Computed values

W4Re in R-3m, (0001) surface, 13.6 Å film by GGA-PBE (remark: doubtful: it includes the strain energy of another functional's geometry) => E_surf 3.49 J m-2
LaCu2In in #225, point defect Pd_Cu, 1 in 16 by r2SCAN+SOC => electronic DOS in a window of about ±0.4 eV centered on the Fermi energy 0.432 states/eV per atom
(1 0 0) ordered TaAs0.5P0.5 surface in #44, 8.4 Å film by GGA-PBE => workfunction 4.82 eV
FeCoNi in #107 by SevenNet-0 (machine-learned potential) (remark: doubtful: it relaxed to a cell whose proportions differ from the given one's by over 8%) => volume per atom 10.9 Å³/atom